Compound  Symmetry  Functional  Remark  Formation energy per atom [eV/atom]
HfWO5  Pm  WC  doubtful: it includes the strain energy of another functional's geometry  -2.71
Sn2CSi  Pmm2  DFT-PBEsol  -  0.45